First-principles data

With rev-vdW-DF2, we obtain for NbAu intermetallic (space group #129) a formation energy from the elements of -0.14 eV atom⁻¹.